Calculated properties

Ru(0001), with a quarter layer of O in hcp hollows (2×2), surface Ru atom (bonded to O, H and 9 Ru; 1.2 Å below the adsorbate-free surface's top heavy atom; one of 3 alike) beside intact adsorbed SiH(NMe2)3, coverage 0.99 per nm²; PBEsol ΔSCF on r2SCAN+rVV10 geometries (remark: its lab check passed, but had no case like this; at best metastable, as a reacted form is lower); core-level Ru 3d5/2 binding energy (from the Fermi level, calibrated to one measured line) 279.95 eV; core-level Ru 3d5/2 binding-energy shift (relative to the substrate's own line) -0.04 eV
clean RuAl(110) slab, surface Ru atom (bonded to H, 6 Al and 4 Ru; level with the adsorbate-free surface's top heavy atom; one of 2 alike) beside reacted Pt(MeCp)Me3 (split into C8H12Pt (on Al and Ru), CH3 (on Al and Ru) and H (on Ru)), areal coverage of 1.00 per square nanometer; RPBE ΔSCF on r2SCAN+rVV10 geometries (remark: its lab check passed, but had no case like this; its calibration, in a metal, may not carry over; other products may be lower); core-level Ru 3d5/2 binding energy (from the Fermi level, calibrated to one measured line) 278.59 eV